DFT results

r²SCAN+D3(BJ) run on HfZrSe2Te2 [Cm] finished: a = 6.704 Å, b lattice parameter = 3.876 Å, c = 12.98 Å, density ρ = 6.726 g/cc, mean nearest-neighbor separation = 2.746 Å, mean nearest-neighbour (NN) distance of tellurium for a coordination number of 3 = 2.895 Å
DFT-r2SCAN run on MgZn₂Se₂Te [P3m1, no. 156], P incorporated on the Se sublattice (P_{Se}) (site 4 of 4), 1 out of 12 finished: a = 4.143 Å, c = 20.71 Å, mean distance between the dopant and its 4 nearest neighbours = 2.371 Å, ΔV_atom/V_atom = -1.008 %
r²SCAN+rVV10 run on NbW₂SnS₈ (niobium tungsten tin sulfide) [P3m1, no. 156] finished: a = 3.310 Å, c = 24.64 Å
DFT-r2SCAN run on Mg-Ir-Al compound Mg₂IrAl₃ [R3̄m, no. 166], Au incorporated on the Ir sublattice (Au_{Ir}), 1 out of 8 finished: a = 5.263 Å, c = 12.56 Å, mean distance between the dopant and its 6 nearest neighbours = 2.642 Å, ΔV_atom/V_atom = 0.866 %
DFT-r2SCAN run on Nb-W-Mo compound Nb₃WMo₄ [P4/mmm, no. 123], vanadium incorporated on the W sublattice, 1 out of 4 finished: a = 3.197 Å, c = 12.81 Å, mean distance between the dopant and its 8 nearest neighbours = 2.729 Å, ΔV_atom/V_atom = -0.486 %
DFT-r2SCAN run on M-YTaO₄ [C2/c, no. 15], Sn incorporated on the Ta sublattice (Sn_{Ta}), 1 out of 4 finished: a = 7.047 Å, b lattice parameter = 10.96 Å, c = 5.099 Å, mean distance between the dopant and its 4 nearest neighbours = 1.998 Å, ΔV_atom/V_atom = 0.832 %
r²SCAN+D3(BJ) run on orthorhombic SiSe₂, Sb incorporated on the Si sublattice (Sb_{Si}), 1 out of 16 finished: a = 5.965 Å, b lattice parameter = 9.688 Å, c = 5.914 Å, mean distance between the dopant and its 4 nearest neighbours = 2.615 Å, ΔV_atom/V_atom = 1.232 %
r²SCAN+D3(BJ) run on 2H-NbSe₂ finished: a = 3.461 Å, c = 12.93 Å; vs observed: a = 3.44 Å